methylated amorphous SiO2 (a model of SiOCH), with 2.8 Si-CH3 and 1.4 OH per nm², carrying the product of O-H* + CoCp2 → O-Co(C5H5)* + CpH, reaction Co(C5H5)* + H2 → CoH(C5H5)* + H* (with that H on an atom that held the fragment), 1.45 nm² cell, gas at 10 Pa by transition-state theory on ωB97M-V//r2SCAN+rVV10 (remark: not checked against measurements; a spin crossing wasn't calculated; one patch of a glass that a learned potential made; the precursor's own reaction is doubtful; the product can fall back, so it assumes a further step that takes 1 s; the slab may have a lower form; with estimated vibrations) -> log10 of the net rate per site in s⁻¹, ignoring competing reactions (150 °C) -19.4, log10 of the net rate per site in s⁻¹, ignoring competing reactions (250 °C) -18.0, log10 of the net rate per site in s⁻¹, ignoring competing reactions (350 °C) -17.0, log10 of the net rate per site in s⁻¹, ignoring competing reactions (450 °C) -16.3
Ru(0001), with a quarter layer of O in hcp hollows (2×2), reaction MoCl5 → MoCl4* + Cl* at a full inhibitor layer of aniline (bound by aniline → C6H6N* + ½ H2; 4.0 per nm²), less one molecule per cell,, 1.76 nm² cell, gas at 10 Pa by transition-state theory on optB88-vdW//r2SCAN+rVV10 (remark: not checked against measurements; the product can fall back, so it assumes a further step that takes 1 s; with estimated vibrations) -> log10 of the net rate per site in s⁻¹, ignoring competing reactions (250 °C) -6.2, log10 of the net rate per site in s⁻¹, ignoring competing reactions (400 °C) -4.6, log10 of the net rate per site in s⁻¹, ignoring competing reactions (550 °C) -3.7
amine-functionalized monoclinic HfO2(001) bearing 3.8 bridging NH2 and 3.8 bridging OH groups per square nanometer, reaction N-H* + Ru(tmm)(CO)3 → N-Ru(CO)3(tmm·H)* (Ru(tmm)(CO)3 = tricarbonyl(trimethylenemethane)ruthenium), 1.06 nm² supercell by optB88-vdW//r2SCAN+rVV10 (remark: r2SCAN+rVV10 missed its lab check on barriers; a lower, reacted state exists; the slab has a lower form) -> activation barrier (from the adsorbed state) 1.59 eV
2×1 reconstruction of the Si0.5Ge0.5 (100) surface terminated with one chlorine per dimerized atom, reaction Si3H8 → SiH(SiH3)2* + H*, 1.22 nm² surface unit cell, gas-phase pressure of 10 Pa by transition-state theory on r2SCAN+rVV10 (remark: this method missed its lab check on sticking probabilities; one random arrangement of the alloy; with estimated vibrations) -> log10 of the prefactor of the reaction from the adsorbed state in s⁻¹ (250 °C) 10.8, log10 of the rate constant of the reaction from the adsorbed state in s⁻¹ (250 °C) -5.0
pristine W(110), reaction HfCl4 → HfCl3* + Cl* at a full inhibitor layer of 1-octanethiol (bound by OctSH → C8H17S* + ½ H2; 6.1 per nm²), 1.48 nm² supercell by r2SCAN+rVV10 (remark: an unconfirmed saddle) -> reacting Hf-Cl distance at the transition state 3.92 Å, reacting Hf-W distance at the transition state 2.78 Å, reacting Cl-W distance at the transition state 2.47 Å
pristine Cu(100), bis(ethylcyclopentadienyl)ruthenium adsorbed on a full inhibitor layer of aniline (bound by aniline → C6H6N* + ½ H2; 3.9 per nm²), less one molecule per cell,, 1.01 nm² supercell by optB88-vdW//r2SCAN+rVV10 (remark: not checked against measurements; crowded by its periodic images) -> molecular adsorption energy (negative if bound) -1.16 eV
bare Mo(110), reaction Si(OH)(OtBu)3 → Si(OH)(OtBu)2* + OtBu* (Si(OH)(OtBu)3 = tris(tert-butoxy)(hydroxy)silane) at a full inhibitor layer of aniline (bound by aniline → C6H6N* + ½ H2; 2.6 per nm²), less one molecule per cell,, 1.54 nm² cell by r2SCAN+rVV10 -> Bader charge of the reacting Mo atom at the transition state 0.42 e, Bader charge of the reacting Si atom at the transition state 2.16 e, Bader charge of the reacting O atom at the transition state -1.18 e
clean TiN (100) facet, reaction [C2H6N]* + Ru(cymene)(chd) → [C2H6N]Ru(cymene)* + chd (Ru(cymene)(chd) = (1,3-cyclohexadiene)(p-cymene)ruthenium) at a full inhibitor layer of bis(dimethylamino)dimethylsilane (bound by SiMe2(NMe2)2 → SiC4H12N* + C2H6N*; 1.1 per nm²), 1.78 nm² supercell by r2SCAN+rVV10 (remark: not checked against measurements; a spectator ligand has slipped on or left its metal) -> reaction energy (from the separated reactants to the separated products) 1.14 eV